{"compound": "amorphous MgSiO3", "system": "reaction Si-O + NH3 → Si-NH2 + H-O of one molecule with one Si-O bond, at one 1.65 Å bond picked for a low transition state, with the attacked Si bonded to 4 O, and the leaving O to 1 Si and 2 Mg at angles of 93° and 113° to the bond", "method": "transition-state theory on r2SCAN+rVV10", "remark": "not checked against measurements; a learned potential made the glass; other bonds change too; the search is unsure in glasses with a metal; the highest of 2 saddles; rough, as the saddle's unstable mode wasn't resolved; no tunnelling or back reaction", "reaction rate per bond at 400 °C in equilibrium with a gas reservoir at 1 bar (log10 of the value in s⁻¹)": -3.4, "reaction rate per bond at 900 °C in equilibrium with a gas reservoir at 1 bar (log10 of the value in s⁻¹)": 0.1}
{"compound": "TiSi₂O₆ glass", "system": "reaction Ti-O + H2O → Ti-OH + H-O of one molecule with one Ti-O bond, at one 1.75 Å bond picked for a low transition state, with the attacked Ti bonded to 4 O, and the leaving O to 2 Ti at an angle of 99° to the bond", "method": "transition-state theory on r2SCAN+rVV10", "remark": "not checked against measurements; a learned potential made the glass; other bonds change too; the search is unsure in glasses with a metal; the attacked bond doesn't fully break; counted from a lower form of the glass; no tunnelling or back reaction", "reaction rate per bond at 400 °C in equilibrium with a gas reservoir at 1 bar (log10 of the value in s⁻¹)": 6.3, "reaction rate per bond at 900 °C in equilibrium with a gas reservoir at 1 bar (log10 of the value in s⁻¹)": 6.5}